| crystal | symmetry | theory | cell volume per atom [A^3/atom] |
|---|---|---|---|
| Mg2CdZnTe4 | Pmm2, #25 | PBEsol+U | 32 |